Simulation summary

ordered InGa0.5Al0.5S3 (C2/c) by PBEsol => enthalpy of formation -0.70 eV per atom
Ti2Pd3 (Cmcm) by PET-MAD-S 1.6 (machine-learned potential) => enthalpy of formation -0.63 eV per atom
ordered K2LiAs0.5Sb0.5 (Amm2) by PET-OMat-S (machine-learned potential) => enthalpy of formation -0.47 eV per atom
RbNaCuAs (P2_1/m) by PBEsol => enthalpy of formation -0.30 eV per atom
ordered TiIn0.8Ga0.2 (P4/mmm) by TM (remark: doubtful: it includes the strain energy of another functional's geometry) => enthalpy of formation -0.33 eV per atom
Hf3Se4Te2 (C2/m) by rVV10 => enthalpy of formation -1.10 eV per atom
Nb6WPd (I4/mmm) by HSE06 (remark: doubtful: it includes the strain energy of another functional's geometry) => enthalpy of formation -0.07 eV per atom
ZnGe2O5 (C2/c) by HSE06 => enthalpy of formation -1.69 eV per atom
Hf2ZrNiPd3As4 (Cm) by HSE06 => enthalpy of formation -0.88 eV per atom
ordered Al0.625Ga0.375Sb0.5As0.5 (Cm) by PBEsol+D3(BJ) (remark: doubtful: it includes the strain energy of another functional's geometry) => enthalpy of formation 0.00 eV per atom
AgBiSb2Te4 (I4/mmm) by r²SCAN+D3(BJ)-ATM => enthalpy of formation -0.05 eV per atom
Ca2AlF8 (C2/m) by PET-MAD-S 1.6 (machine-learned potential) => enthalpy of formation -3.69 eV per atom
Hf2VSe3Te3 (Cm) by rVV10 => enthalpy of formation -0.79 eV per atom
ScGe3 (P6_3/mmc) by LAK (remark: doubtful: it includes the strain energy of another functional's geometry) => enthalpy of formation -0.06 eV per atom
MgP2 (Pna2_1) by WC (remark: doubtful: it includes the strain energy of another functional's geometry) => enthalpy of formation -0.37 eV per atom
SrZn (Pnma) by PBEsol => enthalpy of formation -0.16 eV per atom